Computed values

HSE06 hybrid DFT run on HfS3 (hafnium trisulphide), 2D sheet, in-plane strain: +0.8%, biaxial finished: theoretical bandgap = 2.03 eV